{"formula": "InMnLiCl₆", "sg": "P4₂nm", "xc": "r2SCAN+U", "in-plane (ab) electron effective mass [m0]": 0.74, "electron effective mass along the c axis [m0]": 0.99}
{"formula": "Mn₃Cs₄Cl₁₀", "sg": "I4/mmm", "xc": "r2SCAN+U+rVV10", "in-plane (ab) electron effective mass [m0]": 0.81, "electron effective mass along the c axis [m0]": 8.9}
{"formula": "GaPSe₂S₂", "sg": "P1", "xc": "r2SCAN+rVV10", "electron mass 16° off the ab-plane normal [m0]": 0.56, "conduction-band effective mass at 9° from the a axis [m0]": 1.0, "electron effective mass at 16° from the b axis [m0]": 1.1}
{"formula": "VAg₂KBr₆", "sg": "P1", "xc": "r2SCAN+U+rVV10", "me* (10° from [110]) [m0]": 2.4, "me* (5° from [11̄0]) [m0]": 4.2, "electron mass 11° off the ab-plane normal [m0]": 11}
{"formula": "AcBeGeH", "sg": "P3m1", "xc": "r²SCAN", "in-plane (ab) electron effective mass [m0]": 0.90, "electron effective mass along the c axis [m0]": 0.52}
{"formula": "KGeON", "sg": "Pca2₁", "xc": "r²SCAN", "electron effective mass along the c axis [m0]": 0.30, "electron mass parallel to the a-axis [m0]": 0.35, "b-axis electron effective mass [m0]": 0.51}
{"formula": "BeHoCsS₃", "sg": "Cmcm", "xc": "r2SCAN+rVV10", "electron mass parallel to the a-axis [m0]": 0.29, "b-axis electron effective mass [m0]": 1.3, "electron effective mass along the c axis [m0]": 1.4}
{"formula": "CdSeO₃", "sg": "P2₁/c", "xc": "r²SCAN", "conduction-band effective mass at 4° from the a axis [m0]": 0.67, "b-axis electron effective mass [m0]": 1.6, "electron mass 4° off the ab-plane normal [m0]": 3.3}
{"formula": "C9H15CoNO7P2", "sg": "Cc", "xc": "r2SCAN+rVV10", "electron effective mass along the c axis [m0]": 13}
{"formula": "CuKO₂", "sg": "Cmcm", "xc": "r²SCAN", "electron effective mass along the c axis [m0]": 0.68, "b-axis electron effective mass [m0]": 3.6, "electron mass parallel to the a-axis [m0]": 6.9}
{"formula": "TiFeNaTe₃", "sg": "P1̄", "xc": "r²SCAN", "conduction-band effective mass at 3° from the a axis [m0]": 0.86, "electron effective mass at 3° from the b axis [m0]": 2.1, "electron mass 2° off the ab-plane normal [m0]": 16}
{"formula": "Cu2C4N2H4SI2", "sg": "P-1", "xc": "r2SCAN+rVV10", "me* (22° from [011]) [m0]": 2.2, "me* (11° from [111̄]) [m0]": 5.6, "me* (11° from [101]) [m0]": 7.8}
{"formula": "monoclinic Gd2O3", "sg": "C2/m", "xc": "r²SCAN", "b-axis electron effective mass [m0]": 1.1, "effective mass mn* for electrons 6° away from the c axis [m0]": 1.1, "me* at 6° from the (100) plane normal [m0]": 5.2}
{"formula": "C₄H₁₄Cl₄CuN₂", "sg": "P2₁/c", "xc": "r2SCAN+rVV10", "effective mass mn* for electrons 4° away from the c axis [m0]": 5.1, "b-axis electron effective mass [m0]": 5.1, "me* at 4° from the (100) plane normal [m0]": 24}
{"formula": "CaMg₅(CO₃)(PO₄)₃(OH)", "sg": "P1̄", "xc": "r2SCAN+rVV10", "electron mass 15° off the ab-plane normal [m0]": 0.52, "me* (24° from [110]) [m0]": 0.56, "me* (16° from [11̄0]) [m0]": 0.60}
{"formula": "YAsTe", "sg": "Pnma", "xc": "r2SCAN+rVV10", "b-axis electron effective mass [m0]": 0.19, "electron effective mass along the c axis [m0]": 0.20, "electron mass parallel to the a-axis [m0]": 0.25}
{"formula": "Na2(SH)(SeH)", "sg": "Pmc21", "xc": "r²SCAN", "b-axis electron effective mass [m0]": 0.37, "electron mass parallel to the a-axis [m0]": 0.45, "electron effective mass along the c axis [m0]": 0.48}
{"formula": "FrYC₂O₆", "sg": "C2/c", "xc": "r²SCAN", "conduction-band effective mass at 7° from the a axis [m0]": 0.86, "b-axis electron effective mass [m0]": 1.1, "electron mass 7° off the ab-plane normal [m0]": 1.7}
{"formula": "Ga₂ZnTe₄", "sg": "I4̄2m", "xc": "r2SCAN+rVV10", "in-plane (ab) electron effective mass [m0]": 0.30, "electron effective mass along the c axis [m0]": 0.23}
{"formula": "RaAm(PO4)2", "sg": "C2/c", "xc": "r²SCAN", "electron effective mass along the c axis [m0]": 3.0, "b-axis electron effective mass [m0]": 6.0}
{"formula": "PdGeF6", "sg": "P-31c", "xc": "r²SCAN", "in-plane (ab) electron effective mass [m0]": 25}
{"formula": "TmDy₂Rb₃S₆", "sg": "C2/m", "xc": "r2SCAN+rVV10", "electron mass parallel to the a-axis [m0]": 0.48, "b-axis electron effective mass [m0]": 0.48, "conduction-band effective mass normal to the (001) plane [m0]": 0.66}
{"formula": "ordered Cs₁.₅Na₁.₅Bi", "sg": "P3m1", "xc": "r2SCAN+rVV10", "in-plane (ab) electron effective mass [m0]": 0.11, "electron effective mass along the c axis [m0]": 0.18}
{"formula": "CsGdMo2O8", "sg": "P2/c", "xc": "r²SCAN", "b-axis electron effective mass [m0]": 2.3, "electron effective mass along the c axis [m0]": 2.4, "electron mass parallel to the a-axis [m0]": 26}